non-crystalline SiO$_2$ with 4.1 surface OH groups per square nanometer, reaction O-H* + AlMe2(OiPr) → O-AlMe(OiPr)* + CH4 (AlMe2(OiPr) = isopropoxodimethylaluminium) at a full inhibitor layer of (dimethylamino)trimethylsilane (bound by SiMe3(NMe2) + H* → SiC3H9* + C2H7N; 2.8 per nm²), less one molecule per cell,, in-plane cell area 1.45 nm² by HSE06-D3(BJ)//r2SCAN+rVV10 (remark: not checked against measurements; an unconfirmed saddle; one patch of a glass that a learned potential made; the slab has a lower form) -> apparent barrier (transition state vs. separated reactants) -0.40 eV, activation energy E$_a$ referenced to the adsorbed state 0.70 eV, E$_{TS}$(inhibited) − E$_{TS}$(uninhibited), each at its best site 0.71 eV
a-Si$_3$N$_4$ surface bearing 4.3 NH$_2$ groups and 4.3 NH groups per nm², reaction N-[C4H8O]* + Ru(EtCp)2 → N-Ru(EtCp)* + [C4H8O]EtCp* (Ru(EtCp)2 = bis(ethylcyclopentadienyl)ruthenium) at a full inhibitor layer of butanal (bound by butanal → C4H8O*; 0.9 per nm²), in-plane cell area 1.16 nm² by rev-vdW-DF2//r2SCAN+rVV10 (remark: not checked against measurements; a structure isn't fully relaxed; from a constrained structure, not a true saddle; its edge-sharing tetrahedra may be unusually reactive; one patch of a glass that a learned potential made; the slab has a lower form) -> apparent barrier (transition state vs. separated reactants) 4.70 eV, activation energy E$_a$ referenced to the adsorbed state 5.66 eV
clean Ru(0001) surface, reaction RuCpEt(CO)2 → Ru(C5H5)Et(CO)* + CO* (RuCpEt(CO)2 = dicarbonyl(cyclopentadienyl)(ethyl)ruthenium) at a full inhibitor layer of aniline (bound by aniline → C6H6N* + ½ H2; 1.9 per nm²), less one molecule per cell,, in-plane cell area 1.57 nm² by optB88-vdW//r2SCAN+rVV10 (remark: not checked against measurements) -> apparent barrier (transition state vs. separated reactants) -2.52 eV, activation energy E$_a$ referenced to the adsorbed state 0.14 eV, E$_{TS}$(inhibited) − E$_{TS}$(uninhibited), each at its best site 0.04 eV, reaction energy to the adsorbed products, relative to the separated reactants -3.05 eV
bare W(110), reaction Ru(PhEt)(Et-chd) → C16H21Ru* + H* (by C-H scission; Ru(PhEt)(Et-chd) = (1-ethyl-1,4-cyclohexadiene)(ethylbenzene)ruthenium), 1.13 nm² cell by optB88-vdW//r2SCAN+rVV10 (remark: r2SCAN+rVV10 missed its lab check on barriers; crowded by its periodic images) -> apparent barrier (transition state vs. separated reactants) -4.30 eV